Crystal, Space group, Theory, Auxiliary-field QMC cohesive energy E_coh [eV per atom], Correlation share of E_coh [%]
MgO₆Sc₂Zr, R3, AFQMC on cohesion (with the RPA's size correction), 6.84, 30
N₃PSi, Cc, AFQMC on cohesion (with the RPA's size correction), 5.35, 44
AlBe₂NO₂, Cmc2₁, AFQMC on cohesion (with the RPA's size correction), 5.98, 28
K3Ag3P2, R-3m, AFQMC on cohesion (with the RPA's size correction), 2.62, 60
Be₂Na₂O₄Zn, Cm, AFQMC on cohesion (with the RPA's size correction), 4.48, 31
GaN₄ScZnZr, P3m1, AFQMC on cohesion (with the RPA's size correction), 5.48, 43
tetragonal caesium azide, -, AFQMC on cohesion (with the RPA's size correction), 3.93, 62
FNSSrZr, Pmmn, AFQMC on cohesion (with the RPA's size correction), 6.04, 32